According to DFT-PBEsol, Ag2Te3(010) surface (Immm) (8.7 Å thick film) has an average DOS within approximately ±0.2 eV of the Fermi level of 0.301 states/eV per atom. According to HSE03+SOC, a free-standing 2D crystal of TaTe2 (R3m) (number of layers: 3) has an average DOS within approximately ±0.2 eV of the Fermi level of 0.576 states/eV per atom. At the r²SCAN+D3(BJ)-ATM level, LaO (I-43m) shows an average DOS within approximately ±0.2 eV of the Fermi level of 0.685 states/eV per atom. According to WC, Mn3Cr2V4 (P-3m1) has an average DOS within approximately ±0.2 eV of the Fermi level of 0.612 states/eV per atom. According to EV93, In2Sc2S(11-20) surface (R-3m) (7.0 Å thick film) (remark: doubtful) has an average DOS within approximately ±0.2 eV of the Fermi level of 0.679 states/eV per atom. At the DFT-r2SCAN level, Co2Mn (Cmcm) shows an average DOS within approximately ±0.2 eV of the Fermi level of 1.092 states/eV per atom, a GH of 160.6 GPa, a Hill-averaged Young's modulus of 409.7 GPa, a Poisson's ratio (Voigt–Reuss–Hill average) of 0.275, a speed of sound (longitudinal, polycrystalline) of 7.360 km/s and a vt (polycrystal) of 4.098 km/s. At the DFT-r2SCAN level, a (110) thin film of AlAuTa2 (with a thickness of about 8 Å) shows an average DOS within approximately ±0.2 eV of the Fermi level of 0.703 states/eV per atom. According to SOGGA, Y8MgS4(101) surface (I4/m) (7.3 Å thick film) has an average DOS within approximately ±0.2 eV of the Fermi level of 0.891 states/eV per atom. According to DFT (LDA), the (110) surface of HfAu2Zn (Fm-3m) (6.9 Å film) has an average DOS within approximately ±0.2 eV of the Fermi level of 0.625 states/eV per atom. According to r²SCAN+SOC, ZrHf2Mg(110) surface (P4mm) (6.6 Å thick film) has an average DOS within approximately ±0.2 eV of the Fermi level of 1.257 states/eV per atom. According to BEEF-vdW, the (110) surface of ScNiAl4 (P21/m) (3.8 Å film) (remark: doubtful) has an average DOS within approximately ±0.2 eV of the Fermi level of 0.683 states/eV per atom. According to DFT-r2SCAN, a (001) thin film of Co4SrGe6 (thickness: approx. 8 Å, indexing: ordered cell, substitution: Pb for outermost Ge) has an average DOS within approximately ±0.2 eV of the Fermi level of 0.459 states/eV per atom.